First-principles data

ordered Hf2TiSi0.5Ge0.5O8 (No. 115) was studied in r²SCAN, where its mass per unit volume equals 6.970 g/cm^3, its ⟨dNN⟩ equals 1.801 Å, its a equals 6.668 Å, its unit-cell parameter c equals 6.250 Å and its mean bond length between the Ti site and its 4 nearest neighbours equals 1.794 Å. CdZnSe2 (P-4m2) (+2% biaxial strain in the (001) plane) was studied in r²SCAN, where its a equals 4.229 Å, its unit-cell parameter c equals 5.813 Å, its mass per unit volume equals 5.362 g/cm^3, its ⟨dNN⟩ equals 2.528 Å, its shortest bond length from Zn to its first coordination sphere equals 2.488 Å and its maximum first-shell Zn–neighbour separation r_max equals 2.488 Å.